Simulation summary

rVV10 gives 1T-platinum diselenide in P3̄m1 ([112̄0] axis strained uniaxially by +0.5%) an average DOS within approximately ±0.2 eV of the Fermi level of 0.268 states/eV per atom, an average Fermi velocity of 3.947 10⁵ m/s, an elastic strain energy of 0.203 meV per atom and an applied uniaxial stress (σ > 0 for tension) of 0.565 GPa. r2SCAN+rVV10 predicts that trigonal Sn₂NbS₂Se₄ in P3m1 has an average DOS within approximately ±0.2 eV of the Fermi level of 0.266 states/eV per atom. SOGGA gives orthorhombic Pt₈CuCo in Cmmm an average DOS within approximately ±0.2 eV of the Fermi level of 1.649 states/eV per atom, a near-EF spin polarization of -19.87 % and a largest single-site spin moment (m_max) of 1.955 Bohr magnetons. r2SCAN meta-GGA predicts that rhombohedral CuIr₃Sr₂ in R3̄m has an average DOS within approximately ±0.2 eV of the Fermi level of 0.982 states/eV per atom, a ħω_p (directional average) of 3.494 eV, a basal-plane Drude plasma energy ħω_p of 4.108 eV, a Drude plasma energy ħω_p along the c axis of 1.697 eV, a ρ0λ averaged over transport directions of 13.48 10⁻¹⁶ Ω m² and a ρλ perpendicular to the c-axis of 10.23 10⁻¹⁶ Ω m². SCAN gives YScCu2 in Fm-3m an average DOS within approximately ±0.2 eV of the Fermi level of 0.580 states/eV per atom and an average Fermi velocity of 5.039 10⁵ m/s. rev-vdW-DF2 predicts that hexagonal In₂Pt₃Sr in P6/mmm (using the SrPt₃Al₂ cell parameters) (remark: doubtful) has an average DOS within approximately ±0.2 eV of the Fermi level of 0.277 states/eV per atom. optB86b-vdW predicts that tetragonal CdRh₅ in P4/mmm (ε = +2.4% along [110], all other strain components zero) has an average DOS within approximately ±0.2 eV of the Fermi level of 1.395 states/eV per atom. HSE06 hybrid DFT gives tetragonal VTiCN in P4mm an average DOS within approximately ±0.2 eV of the Fermi level of 0.325 states/eV per atom.